- Ga4N (P-43m): LDA density of states within about 0.2 eV of the Fermi level 0.473 states/eV per atom
- Ag3Sb (Pmm2): r2SCAN density of states within about 0.2 eV of the Fermi level 0.274 states/eV per atom, mean Fermi velocity 9.541 10⁵ m/s
- NbTaMo2Si4 (Pmmm): rSCAN density of states within about 0.2 eV of the Fermi level 0.557 states/eV per atom
- Mn2IrCo (C2/m), at 7.5 GPa: LDA (remark: not the ground state) density of states within about 0.2 eV of the Fermi level 1.401 states/eV per atom, mean Fermi velocity 2.946 10⁵ m/s, largest spin moment on one atom 0.001 μB
- Ni2CuSn (F-43m), at 2 GPa: PBEsol density of states within about 0.2 eV of the Fermi level 0.554 states/eV per atom, mean Fermi velocity 6.137 10⁵ m/s
- ZrHfSi2 (Pmmm), in the ZrTiSi2 lattice: RPBE (remark: doubtful) density of states within about 0.2 eV of the Fermi level 0.391 states/eV per atom
- ZrTaCN (P4/mmm), +1.6% uniaxial strain parallel to [001]: r2SCAN density of states within about 0.2 eV of the Fermi level 0.332 states/eV per atom, mean Fermi velocity 8.648 10⁵ m/s, energy relative to the unstrained cell 4.610 meV/atom, uniaxial stress, positive in tension 8.272 GPa
- Ta2Ru3Co3 (Pmmm): LDA density of states within about 0.2 eV of the Fermi level 1.086 states/eV per atom